Simulation summary

G0W0 with spin-orbit coupling run on monoclinic Ga₂TeSe₂ (#9) finished: computed E_gap = 1.53 eV
r2SCAN+rVV10 run on monoclinic Ag₂ZnBr₂Cl₂ (#5) finished: magnetic moment per atom = 0.00 Bohr magnetons per atom
r²SCAN run on ZnIn2SnO6 (R3) finished: theoretical density = 7.02 g/cm^3, energy relative to the most stable decomposition products = 40 meV/atom, crystal binding energy relative to isolated atoms = 4.43 eV atom⁻¹
r2SCAN+rVV10 run on Ca3MgSe4 (Pm-3m), (210) surface finished: surface energy = 0.78 J m⁻²
r²SCAN run on wadeite-type Rb₂ZrSi₃O₉ finished: volume = 14.8 A^3/atom
r²SCAN run on cubic Nb₃Co (#223) finished: √⟨v_F²⟩ = 2.93 10⁵ m/s, ωp,a = 2.96 eV, plasma energy along the b direction = 2.96 eV, unscreened plasma frequency along c = 2.96 eV
Boltzmann equation in r2SCAN run on monoclinic La₃BiO₆ (#14), temperature: 300 finished: direction-averaged lattice contribution to the thermal conductivity at 300 K from Boltzmann transport theory at the r2SCAN level = 1.64 W/m·K, smallest principal value of the lattice thermal conductivity tensor at 300 K calculated with the r²SCAN functional = 1.49 W/m·K, κL,max/κL,min (r2SCAN, 300 K) = 1.15, mode-averaged phonon linewidth normalized by frequency at 300 K with the r2SCAN meta-GGA = 5.3 %, relative coherence contribution to the lattice thermal conductivity at 300 K (BTE, r2SCAN) = 34.86 %
BSE on r2SCAN run on monoclinic Lu(OH)₂Cl (#11) finished: chlorine K-edge XANES linear dichroic signal = 0.18 Mb, Bethe-Salpeter exciton binding energy Eb of the first Cl 1s absorption peak = -1.0 eV